Simulation summary

Crystal & Space group & Case & Functional & Remark & Result \\
\hline
Cu2MnSiSe4 & I-42m & B substituting for Si, 1 in 4 & SOGGA & - & total spin magnetic moment of the cell 19 Bohr magnetons; maximum local spin moment 4.175 Bohr magnetons \\
scheelite-type SrMoO4 & No. 88 & K substituting for Sr (KSr), 1 in 8 & HLE16 & - & total spin magnetic moment of the cell 1.006 Bohr magnetons; maximum local spin moment 0.074 Bohr magnetons \\
La2YScO6 & No. 6 & Sr substituting for La (SrLa) (site 2 of 2), 1 in 8 & DFT (PBEsol) & - & total spin magnetic moment of the cell 0.957 Bohr magnetons; maximum local spin moment 0.089 Bohr magnetons \\
Ni3V2O8 & Cmce & Hf substituting for V, 1 in 4 & DFT-LDA & - & total spin magnetic moment of the cell 11 Bohr magnetons; maximum local spin moment 1.439 Bohr magnetons \\
GdSeO3Cl & Pnma & P substituting for O (2-fold site), 1 in 12 & DFT (PBEsol) & - & total spin magnetic moment of the cell 29 Bohr magnetons; maximum local spin moment 6.857 Bohr magnetons \\
cubic CdO2 & Pa-3 & neutral Cd vacancy, 24-atom cell & MS1 & doubtful: the moment doesn't fit the electron count, so bands are partly filled on this k-mesh & total spin magnetic moment of the cell 1.776 Bohr magnetons; maximum local spin moment 0.126 Bohr magnetons \\
ZrPdSi & Pnma & V substituting for Zr, 1 in 8 & DFT (PBEsol) & doubtful: the moment doesn't fit the electron count, so bands are partly filled on this k-mesh & total spin magnetic moment of the cell 0.727 Bohr magnetons; maximum local spin moment 0.757 Bohr magnetons \\
Ba3SiO5 & No. 140 & Be substituting for Si (BeSi), 1 in 4 & r²SCAN+rVV10 & - & total spin magnetic moment of the cell 2 Bohr magnetons; maximum local spin moment 0.386 Bohr magnetons \\
ordered Ba0.75Ca0.25Se & No. 123 & neutral Ba vacancy defect (VBa) (site 1 of 2), 32-atom cell & MS0 & doubtful: the moment doesn't fit the electron count, so bands are partly filled on this k-mesh & total spin magnetic moment of the cell 1.489 Bohr magnetons; maximum local spin moment 0.161 Bohr magnetons \\
MgPd3O6 & No. 65 & Cu substituting for Pd (CuPd) (6-fold site), 1 in 12 & r2SCAN meta-GGA & doubtful: the moment doesn't fit the electron count, so bands are partly filled on this k-mesh & total spin magnetic moment of the cell 1.5 Bohr magnetons; maximum local spin moment 0.926 Bohr magnetons \\
Y3ScO6 & R-3 & Au substituting for Sc (site 1 of 2), 1 in 4 & MGGAC & - & total spin magnetic moment of the cell 2.001 Bohr magnetons; maximum local spin moment 0.961 Bohr magnetons \\
Sr2MnWO6 & No. 14 & neutral O vacancy defect (VO) (site 1 of 3), 40-atom cell & DFT (PBEsol) & not the ground state & total spin magnetic moment of the cell 18 Bohr magnetons; maximum local spin moment 4.023 Bohr magnetons \\
Ti3CoPd2 & No. 123 & neutral Co vacancy defect (VCo), 24-atom cell & AM05 & doubtful & total spin magnetic moment of the cell 0.032 Bohr magnetons \\
SiO2 & No. 5 & vanadium substituting for Si (site 4 of 4), 5% V & r2SCAN meta-GGA & - & total spin magnetic moment of the cell 1 Bohr magnetons; maximum local spin moment 0.787 Bohr magnetons \\
LiH2OCl & No. 51 & P substituting for O (PO), 1 in 8 & r²SCAN+rVV10 & - & total spin magnetic moment of the cell 1 Bohr magnetons; maximum local spin moment 0.124 Bohr magnetons \\
cubic BaSnO3 & - & Ag substituting for Sn (AgSn), 1 in 7 & r2SCAN meta-GGA & - & total spin magnetic moment of the cell 1 Bohr magnetons; maximum local spin moment 0.384 Bohr magnetons \\
Ba3MgTa2O9 & P-3m1 & Hf substituting for Ta, 1 in 6 & DFT (PBEsol) & - & total spin magnetic moment of the cell 1 Bohr magnetons; maximum local spin moment 0.111 Bohr magnetons \\
MgO & No. 156 & N substituting for O (NO) (site 4 of 6), 1 in 24 & r2SCAN meta-GGA & - & total spin magnetic moment of the cell 1 Bohr magnetons; maximum local spin moment 0.682 Bohr magnetons \\
SbSeCl & No. 186 & As substituting for Se (AsSe), 1 in 18 & BEEF-vdW & doubtful: the moment doesn't fit the electron count, so bands are partly filled on this k-mesh & total spin magnetic moment of the cell 0.753 Bohr magnetons; maximum local spin moment 0.092 Bohr magnetons \\
Ba6PtS5 & No. 12 & neutral Ba vacancy defect (VBa) (site 2 of 2), 36-atom cell & DFT-LDA & - & total spin magnetic moment of the cell 1.98 Bohr magnetons; maximum local spin moment 0.445 Bohr magnetons \\
CaV2O5 & No. 59 & Nb substituting for vanadium (Nb_V), 12.5% Nb & SOGGA & not the ground state; doubtful: the moment doesn't fit the electron count, so bands are partly filled on this k-mesh & total spin magnetic moment of the cell 7.752 Bohr magnetons; maximum local spin moment 1.096 Bohr magnetons \\
Rb2NaMnH6 & No. 164 & neutral Mn vacancy defect (VMn), 60-atom cell & r2SCAN meta-GGA & - & total spin magnetic moment of the cell 13 Bohr magnetons \\
double perovskite Ba2LuTaO6 & - & W substituting for Ta (WTa), 1 in 4 & v2-sregTM & - & total spin magnetic moment of the cell 0.997 Bohr magnetons; maximum local spin moment 0.619 Bohr magnetons \\
WMo3Se7Te & No. 156 & Bi substituting for W (BiW), 1 in 4 & DFT-LDA & doubtful: the moment doesn't fit the electron count, so bands are partly filled on this k-mesh & total spin magnetic moment of the cell 0.555 Bohr magnetons; maximum local spin moment 0.124 Bohr magnetons \\